Simulation summary

r2SCAN+rVV10 run on Sc₂OsZn (space group Fm3̄m, cubic), (311) face finished: work function = 3.62 eV
r2SCAN+rVV10 run on Mg₃TeSe₂ (space group Cc, monoclinic) finished: volume = 28.2 Å³/atom
r²SCAN run on PbMgCdO₄ (space group Imma, orthorhombic), (121) face, on: cation (remark: with the NH3 split) finished: adsorption energy of NH3 on a metal or metalloid ion = -1.91 eV
r²SCAN run on Ti6ZnGa (space group Pmm2) finished: shear modulus = 23 GPa, Young's modulus = 64 GPa
r2SCAN, against HSE06's band edges run on ZrMoO₅ (space group C2/c, monoclinic), point defect Znᵢ finished: defect's deepest level, from the nearer band edge = 0.89 eV
r2SCAN+U+rVV10 run on ZnMnGeO4 (space group P4322) finished: calculated band gap = 1.26 eV
r²SCAN run on ZrMoP (space group P6̄2m, hexagonal), (101̄0) face finished: work function = 3.70 eV
DD-RSH-CAM, as a correction to r2SCAN+rVV10 run on SiSeS (space group P21/c), (100) surface finished: electron affinity by DD-RSH-CAM = 2.91 eV, ionisation energy by DD-RSH-CAM at the most stable face = 7.12 eV
HSEsol run on Ca₅Pb₂VBr₁₆ (space group Cm, monoclinic) (remark: the magnetic order is undecided) finished: largest atomic moment = 2.58 μB, magnetisation = 0.04 T, lead of parallel spins over the best other order = -1 meV per magnetic atom
r²SCAN run on WRu3 (space group P63/mmc), dilute Cu solute finished: heat of solution of Cu = 0.33 eV, heat of solution of Cu at saturation = 0.33 eV, change of volume by one atom of Cu = -1.6 Å³, excess of the heat at saturation over that from the element = 0.00 eV
r²SCAN run on Fe₅Ga (space group Cmmm, orthorhombic) finished: shear modulus = 60 GPa, Young's modulus = 160 GPa
r²SCAN run on ordered MgGe₀.₅Si₀.₅N₂ (space group Pc, monoclinic) finished: binding energy of a hydrogen-like donor = 67.9 meV, orbital radius of a hydrogen-like donor = 12.5 Å, static permittivity that screens a point charge = 8.5
r²SCAN run on Th₂Ru₁₂As₇ (space group P6̄, hexagonal) finished: density = 11.05 g/cm³, energy above competing phases = 10 meV/atom, cohesive energy = 5.61 eV/atom, states at Fermi level = 0.23 per eV per atom
r2SCAN+rVV10 run on Na₃GeTe₃ (space group P2₁/c, monoclinic) finished: net moment = 0.00 μB/atom
r2SCAN+rVV10 run on Sb₃AsTe₆ (space group R3m, rhombohedral) finished: density = 6.33 g/cm³, energy above competing phases = 8 meV/atom, cohesive energy = 2.74 eV/atom
r²SCAN run on LuPt2Ge (space group Pnma) finished: energy of formation = -1.07 eV/atom